First-principles data

Zn9Y3Ge2 (Immm) | DFT-r2SCAN | average volume per atom: 17.8 Å3/atom
RhPdPt14 (Amm2) | DFT-r2SCAN | average volume per atom: 15.3 Å3/atom
RhVB3 (Cmcm) | DFT-r2SCAN | average volume per atom: 8.6 Å3/atom
Ru4LaGe6 (I-42m) | DFT-r2SCAN | average volume per atom: 17.8 Å3/atom
Nb4TaB6 (Cmmm) | DFT-r2SCAN | average volume per atom: 10.8 Å3/atom
TlSbBr4 (C2/c) | r²SCAN+rVV10 | average volume per atom: 33.6 Å3/atom
IrCo3Sb12 (R-3) | DFT-r2SCAN | average volume per atom: 23.8 Å3/atom
Pt2Li5Si (P-4m2) | DFT-r2SCAN | average volume per atom: 13.3 Å3/atom
ThTlLiTe3 (Cmcm) | r²SCAN+rVV10 | average volume per atom: 33.1 Å3/atom
InFeCsH6 (P312) | DFT-r2SCAN | average volume per atom: 13.3 Å3/atom
IrNi2Mn (P4/mmm) | DFT-r2SCAN | average volume per atom: 12.1 Å3/atom
Ru2Y3Ge (P4/mmm) | DFT-r2SCAN | average volume per atom: 20.5 Å3/atom
NiSc2 (C2/m) | DFT-r2SCAN | average volume per atom: 19.2 Å3/atom
RbNaGa2Br8 (R-3) | r²SCAN+rVV10 | average volume per atom: 31.5 Å3/atom
Li3NpPu2Se6 (C2/m) | DFT-r2SCAN | average volume per atom: 24.6 Å3/atom
C7H5IO (P21/c) | r²SCAN+rVV10 | average volume per atom: 11.9 Å3/atom